First-principles data

tetragonal Y3Si2 (P4/mbm), wavelength: 633, thickness: 10 by PBE => lowest of the three principal plasma energies 2.35 eV, lowest plasmon excitation energy 13.87 eV, localised surface plasmon Q factor (−ε1/ε2) for 633 nm light 0.00, color coordinate L* 75, width of the photon-energy interval showing hyperbolic behaviour 0.00 eV
Mg3Pd3Sn2Ge (Imm2) by r2SCAN => lowest of the three principal plasma energies 6.19 eV, planar-surface αs 20 %, localised surface plasmon Q factor (−ε1/ε2) for 532 nm light 3.39, reflectance at 532 nm 82 %, light transmittance τv of a layer of thickness 10 nm under daylight illumination 67 %, difference in reflectivity between polarization directions at a wavelength of 532 nm 1 points
trigonal Sr2ThS3 (P-3m1), wavelength: 633, thickness: 200 by PBEsol => lowest of the three principal plasma energies 0.85 eV, ratio of the second-largest to the largest principal plasma energy 1, reflectance at 633 nm 14 %, localised surface plasmon Q factor (−ε1/ε2) for 633 nm light 0.00, color coordinate L* 48, a* (redness/greenness) -10
cubic LiMgAuIn (F-43m), wavelength: 633, thickness: 10 by PBEsol => lowest of the three principal plasma energies 7.12 eV, energy width ΔE of the transparent range above the lowest plasmon resonance 0.00 eV, reflectance at 633 nm 25 %, localised surface plasmon Q factor (−ε1/ε2) for 633 nm light 0.00, color coordinate L* 73, a* (redness/greenness) -12
tetragonal Ba4Nb10O25 (I-4) by r2SCAN => lowest of the three principal plasma energies 1.30 eV, planar-surface αs 76 %, light transmittance τv of a layer of thickness 200 nm under daylight illumination 8 %, ratio of the second-largest to the largest principal plasma energy 0.60, reflectance at 555 nm 12 %, localised surface plasmon Q factor (−ε1/ε2) for 555 nm light 0.00
YSiI (P-3m1), wavelength: 633, thickness: 10 by PBE => lowest of the three principal plasma energies 0.29 eV, reflectance at 633 nm 40 %, localised surface plasmon Q factor (−ε1/ε2) for 633 nm light 0.00, color coordinate L* 62, a* (redness/greenness) 8, color coordinate b* 4
KCu4P2 (R-3m), wavelength: 633, thickness: 10 by PBE => lowest of the three principal plasma energies 0.21 eV, energy width ΔE of the transparent range above the lowest plasmon resonance 0.00 eV, reflectance at 633 nm 38 %, localised surface plasmon Q factor (−ε1/ε2) for 633 nm light 0.00, color coordinate L* 72, a* (redness/greenness) -4
ScCl (R-3m) by r²SCAN+rVV10 => lowest of the three principal plasma energies 0.27 eV, planar-surface αs 70 %, localised surface plasmon Q factor (−ε1/ε2) for 633 nm light 0.00, reflectance at 633 nm 31 %
orthorhombic OsO2F (Imma) by r²SCAN+rVV10 => lowest of the three principal plasma energies 0.48 eV, planar-surface αs 39 %, localised surface plasmon Q factor (−ε1/ε2) for 633 nm light 3.08, reflectance at 633 nm 65 %, light transmittance τv of a layer of thickness 10 nm under daylight illumination 78 %, difference in reflectivity between polarization directions at a wavelength of 633 nm 77 points
KBa2Bi3O9 (P-3m1) by r2SCAN => lowest of the three principal plasma energies 3.56 eV, planar-surface αs 50 %, localised surface plasmon Q factor (−ε1/ε2) for 633 nm light 0.00, reflectance at 633 nm 1 %, light transmittance τv of a layer of thickness 10 nm under daylight illumination 90 %, difference in reflectivity between polarization directions at a wavelength of 633 nm 1 points
tetragonal BaGe2F (P4/nmm), wavelength: 633, thickness: 10 by PBEsol => lowest of the three principal plasma energies 0.33 eV, reflectance at 633 nm 28 %, localised surface plasmon Q factor (−ε1/ε2) for 633 nm light 0.00, color coordinate L* 64, a* (redness/greenness) -2, color coordinate b* -12
monoclinic Sr5Au4 (P21/c), wavelength: 633, thickness: 10 by PBEsol => lowest of the three principal plasma energies 2.27 eV, ratio of the second-largest to the largest principal plasma energy 0.92, reflectance at 633 nm 68 %, localised surface plasmon Q factor (−ε1/ε2) for 633 nm light 0.98, color coordinate L* 86, a* (redness/greenness) -10
rhombohedral Ca2MgN (R-3m) by r²SCAN+rVV10 => lowest of the three principal plasma energies 0.87 eV, planar-surface αs 38 %, localised surface plasmon Q factor (−ε1/ε2) for 1550 nm light 5.80, reflectance at 1550 nm 74 %, light transmittance τv of a layer of thickness 10 nm under daylight illumination 46 %, difference in reflectivity between polarization directions at a wavelength of 1550 nm 66 points
tetragonal CsTlPo4 (P4/mmm), wavelength: 633, thickness: 10 by PBE => lowest of the three principal plasma energies 0.51 eV, reflectance at 633 nm 70 %, localised surface plasmon Q factor (−ε1/ε2) for 633 nm light 2.54, color coordinate L* 85, a* (redness/greenness) -5, color coordinate b* 20
tetragonal Li2SbTe5 (P4/mmm), wavelength: 800, thickness: 10 by PBEsol => lowest of the three principal plasma energies 4.53 eV, ratio of the second-largest to the largest principal plasma energy 0.79, energy width ΔE of the transparent range above the lowest plasmon resonance 0.00 eV, reflectance at 800 nm 79 %, localised surface plasmon Q factor (−ε1/ε2) for 800 nm light 1.14, color coordinate L* 91
cubic MgPtIn (F-43m), wavelength: 633, thickness: 10 by PBEsol => lowest of the three principal plasma energies 7.10 eV, ratio of the second-largest to the largest principal plasma energy 1, reflectance at 633 nm 82 %, localised surface plasmon Q factor (−ε1/ε2) for 633 nm light 2.11, color coordinate L* 89, a* (redness/greenness) -2
cubic BaSrNb2O6 (Fm-3m), wavelength: 633, thickness: 10 by PBEsol => lowest of the three principal plasma energies 4.82 eV, energy width ΔE of the transparent range above the lowest plasmon resonance 0.41 eV, reflectance at 633 nm 70 %, localised surface plasmon Q factor (−ε1/ε2) for 633 nm light 2.72, color coordinate L* 44, a* (redness/greenness) 66
cubic LiRu2As (Fm-3m) by r2SCAN => lowest of the three principal plasma energies 7.52 eV, planar-surface αs 34 %, localised surface plasmon Q factor (−ε1/ε2) for 633 nm light 0.00, reflectance at 633 nm 24 %, light transmittance τv of a layer of thickness 10 nm under daylight illumination 42 %, difference in reflectivity between polarization directions at a wavelength of 633 nm 0 points
Li4Pd2SiAs (P-4m2) by r2SCAN => lowest of the three principal plasma energies 5.16 eV, planar-surface αs 30 %, localised surface plasmon Q factor (−ε1/ε2) for 633 nm light 3.01, reflectance at 633 nm 82 %, light transmittance τv of a layer of thickness 10 nm under daylight illumination 74 %
monoclinic TiTaMo3S10 (Cm), wavelength: 633, thickness: 10 by r2SCAN => lowest of the three principal plasma energies 0.25 eV, ratio of the second-largest to the largest principal plasma energy 0.65, reflectance at 633 nm 32 %, localised surface plasmon Q factor (−ε1/ε2) for 633 nm light 0.00, color coordinate L* 66, a* (redness/greenness) -2
trigonal CaAgI (P-3m1) by r²SCAN+rVV10 => lowest of the three principal plasma energies 0.20 eV, planar-surface αs 62 %, localised surface plasmon Q factor (−ε1/ε2) for 1550 nm light 0.77, reflectance at 1550 nm 54 %, difference in reflectivity between polarization directions at a wavelength of 1550 nm 52 points
delta-yttrium(II) hydride (Fm-3m) by r²SCAN+rVV10 => lowest of the three principal plasma energies 4.77 eV, planar-surface αs 49 %, localised surface plasmon Q factor (−ε1/ε2) for 633 nm light 0.00, reflectance at 633 nm 11 %
tetragonal Sr2In (I4/mmm), wavelength: 555, thickness: 10 by PBEsol => lowest of the three principal plasma energies 3.79 eV, ratio of the second-largest to the largest principal plasma energy 1, reflectance at 555 nm 52 %, localised surface plasmon Q factor (−ε1/ε2) for 555 nm light 0.63, color coordinate L* 78, a* (redness/greenness) 7
rhombohedral Li3Lu2Te4 (R-3m), wavelength: 633, thickness: 10 by r2SCAN => lowest of the three principal plasma energies 0.62 eV, ratio of the second-largest to the largest principal plasma energy 1, energy width ΔE of the transparent range above the lowest plasmon resonance 0.00 eV, reflectance at 633 nm 16 %, localised surface plasmon Q factor (−ε1/ε2) for 633 nm light 0.00, color coordinate L* 51